r²SCAN+U+rVV10 predicts that Ca1 Cr2 F12 in P-1 has an average Bader volume per Ca atom of 11.9 Å3, an average Bader volume per Cr atom of 5.8 Å3 and an average Bader volume per F atom of 14.3 Å3. DFT (r2SCAN) predicts that Fe5 Si1 in P-3m1 has an average Bader volume per Fe atom of 11.1 Å3 and an average Bader volume per Si atom of 13.4 Å3. DFT (r2SCAN) gives Ba3 Ga4 in Immm an average Bader volume per Ba atom of 32.8 Å3 and an average Bader volume per Ga atom of 32.7 Å3. DFT (r2SCAN) gives Ni9 Y1 Zn2 in R-3m an average Bader volume per Y atom of 13.5 Å3, an average Bader volume per Ni atom of 12.4 Å3 and an average Bader volume per Zn atom of 12.8 Å3. DFT (r2SCAN) predicts that Au6 Ca2 Ge3 in P-62m has an average Bader volume per Ca atom of 14.2 Å3, an average Bader volume per Au atom of 24.3 Å3 and an average Bader volume per Ge atom of 17.8 Å3. DFT (r2SCAN) gives CsCl-type IrAl an average Bader volume per Ir atom of 22.7 Å3 and an average Bader volume per Al atom of 4.1 Å3. DFT (r2SCAN) gives Ag3 As3 In2 O12 in C2/c an average Bader volume per Ag atom of 18.6 Å3, an average Bader volume per In atom of 11.8 Å3, an average Bader volume per As atom of 7.7 Å3 and an average Bader volume per O atom of 13.8 Å3. DFT (r2SCAN) gives Sc3Ag2Zn9 in Immm an average Bader volume per Sc atom of 12.5 Å3, an average Bader volume per Ag atom of 20.2 Å3 and an average Bader volume per Zn atom of 17.1 Å3. r²SCAN+rVV10 gives Ce1 Cl6 Cu1 K1 in C2/c an average Bader volume per K atom of 21.7 Å3, an average Bader volume per Ce atom of 19.1 Å3, an average Bader volume per Cu atom of 11.4 Å3 and an average Bader volume per Cl atom of 33.6 Å3. DFT (r2SCAN) gives Ba3 P4 Pd4 in Pmmm an average Bader volume per Ba atom of 24.3 Å3, an average Bader volume per Pd atom of 20.7 Å3 and an average Bader volume per P atom of 20.7 Å3. DFT (r2SCAN) gives Ag1 Mg1 Rh1 in P3m1 an average Bader volume per Mg atom of 5.4 Å3, an average Bader volume per Rh atom of 22.9 Å3 and an average Bader volume per Ag atom of 18.8 Å3. r²SCAN+rVV10 gives Br2 F1 La1 in P63/mmc an average Bader volume per La atom of 19.4 Å3, an average Bader volume per Br atom of 37.4 Å3 and an average Bader volume per F atom of 12.0 Å3. DFT (r2SCAN) predicts that B4 Cd3 O12 Pb3 in P63/m has an average Bader volume per Pb atom of 25.0 Å3, an average Bader volume per Cd atom of 14.5 Å3, an average Bader volume per B atom of 1.7 Å3 and an average Bader volume per O atom of 14.8 Å3. DFT (r2SCAN) gives Cl5 F1 Na6 in C2/m an average Bader volume per Na atom of 9.0 Å3, an average Bader volume per Cl atom of 33.8 Å3 and an average Bader volume per F atom of 21.7 Å3. r²SCAN+rVV10 gives Cs1 Cu2 I3 in Cmcm an average Bader volume per Cs atom of 40.1 Å3, an average Bader volume per Cu atom of 15.0 Å3 and an average Bader volume per I atom of 44.4 Å3. DFT (r2SCAN) gives Mn8 Ru1 in I4/mmm an average Bader volume per Mn atom of 13.3 Å3 and an average Bader volume per Ru atom of 18.5 Å3.